Q: What does hybrid DFT (HSE06) give for cubic zinc(II) sulfide (+2% biaxial strain parallel to (001))?
A: The theoretical minimum direct band gap is 3.318 eV.
When unstrained ZnS (sphalerite, F-43m) is measured, the band gap is 3.6 eV (at Γ).